{"compound": "hexagonal Zr", "space_group": "P6₃/mmc, #194", "system": "C hopping between interstitial positions", "method": "PBEsol on rescaled r2SCAN geometries", "remark": "the same calculation in r2SCAN missed its lab check on diffusivities", "migration barrier for diffusion within the (001) plane (without zero-point energy) [eV]": 1.99, "migration barrier for diffusion within the (001) plane (with zero-point energy from r2SCAN) [eV]": 1.95}